With r²SCAN+rVV10, we obtain for the ReTcSe2S2(01-1) surface in P-1, No. 2 a surface energy of 0.63 J/m2.

With r²SCAN+rVV10, we obtain for the InTaN2(112) surface in I-42d, No. 122 a surface energy of 0.90 J/m2.

With r2SCAN meta-GGA, we obtain for the SnGe2O6(100) surface in P42/mnm, No. 136 a surface energy of 1.18 J/m2.

With r2SCAN meta-GGA, we obtain for the CuAsTeSe(10-2) surface in P21/m, No. 11 (remark: perhaps lowered by a distortion) a surface energy of 0.14 J/m2.

Calculations on the Sr3La4C14(710) surface in Immm, No. 71 with r2SCAN meta-GGA yield a surface energy of 0.55 J/m2.

With r2SCAN meta-GGA, we obtain for the (010) surface of Pt5Si3 in Pbam a surface energy of 1.20 J/m2.

Calculations on the CoAl(BO3)2(01-18) surface in R32, No. 155 (non-spin-polarized) with r2SCAN meta-GGA yield a surface energy of 1.18 J/m2.

With r2SCAN meta-GGA, we obtain for the Sc3SnN(100) surface in Pm-3m, No. 221 a surface energy of 1.19 J/m2.

With r2SCAN meta-GGA, we obtain for the MgBeSi2C3(0001) surface in P63/mmc, No. 194 (remark: may be polar) a surface energy of 2.83 J/m2.

Calculations on the (011) surface of Y2BiSe4 in Imma with r2SCAN meta-GGA yield a surface energy of 0.24 J/m2.

With r2SCAN meta-GGA, we obtain for the Pb2BiCu3O7(101) surface in Pmmm, No. 47 a surface energy of 0.38 J/m2.

With r2SCAN meta-GGA, we obtain for the (12-32) surface of La2Pd15Au2 in R-3m a surface energy of 1.44 J/m2.

With r²SCAN+rVV10, we obtain for the (101) surface of TlNbSe3 in Pnma a surface energy of 0.38 J/m2.

With r2SCAN meta-GGA, we obtain for the LaLuTi2O5S2(101) surface in I4mm, No. 107 a surface energy of 0.98 J/m2.

With r2SCAN meta-GGA, we obtain for the La2GaGe2(112) surface in C2/m, No. 12 a surface energy of 0.82 J/m2.

With r2SCAN meta-GGA, we obtain for the BaZnI4(101) surface in P21/c, No. 14 (remark: perhaps lowered by a distortion) a surface energy of 0.10 J/m2.

Calculations on the CdCr2Te4(100) surface in Fd-3m, No. 227 with r2SCAN meta-GGA (remark: may be polar) yield a surface energy of 0.52 J/m2.

Calculations on the (0001) surface plane of MoO2F2 (molybdenum difluoride dioxide) in R32, No. 155 with r2SCAN meta-GGA yield a surface energy of 0.02 J/m2.

With r²SCAN+rVV10, we obtain for the (30-2) surface of InAl4Bi2Sb3 in C2 a surface energy of 0.65 J/m2.

Calculations on the Ca16Si14BAsN32(001) surface in P2, No. 3 with r2SCAN meta-GGA yield a surface energy of 1.68 J/m2.

Calculations on the Sr7Bi2F10(107) surface in I4/mmm, No. 139 with r2SCAN meta-GGA yield a surface energy of 0.53 J/m2.

With r²SCAN+U, we obtain for the (20-1) surface plane of NiV2O6 (nickel metavanadate) in C2/m, No. 12 a surface energy of 0.85 J/m2.

Calculations on the (110) surface plane of Be2GaO2(BO3) in Imma, No. 74 with r2SCAN meta-GGA yield a surface energy of 1.06 J/m2.

Calculations on the (40-1) surface of Zn4Si10O23F2 in C2 with r2SCAN meta-GGA yield a surface energy of 1.20 J/m2.

Calculations on the YTcRu(112) surface in Cmcm, No. 63 with r2SCAN meta-GGA yield a surface energy of 2.07 J/m2.

Calculations on the (001) surface plane of (C2H6)(CH4)(HCl)2(PBrF2) in P1, No. 1 with r²SCAN+rVV10 (remark: perhaps lowered by a distortion) yield a surface energy of 0.09 J/m2.

Calculations on the (210) surface plane of SOF2 (thionyl fluoride) in Pca21, No. 29 with r²SCAN+rVV10 yield a surface energy of 0.11 J/m2.

With r²SCAN+rVV10, we obtain for the (11-23) surface of (As2)(S6)2(As4O6)2 in R-3m a surface energy of 0.15 J/m2.

With r2SCAN meta-GGA, we obtain for the Hf11Zr7N24(100) surface in Amm2, No. 38 (remark: may be polar) a surface energy of 1.85 J/m2.

With r²SCAN+rVV10, we obtain for the LaMgSb2(111) surface in Pbcm, No. 57 (remark: perhaps lowered by a distortion) a surface energy of 0.68 J/m2.

Calculations on the SrCa6Pd3O12(10-1) surface in P1, No. 1 with r2SCAN meta-GGA yield a surface energy of 0.95 J/m2.

Calculations on the (110) surface plane of uzonite (tetraarsenic pentasulfide) with r²SCAN+rVV10 yield a surface energy of 0.17 J/m2.